Simulation summary

4H-silicon carbide (space group P63mc), oxygen–titanium defect pair (O_{i}–Ti_{Si}), global-minimum configuration found for each charge state by HSE (remark: a charge isn't stable at this strain; not checked against measurements) => E_form(ε_biax = -2%) − E_form(ε_biax = 0), (001) plane, q = +1, EF = EV 1142 meV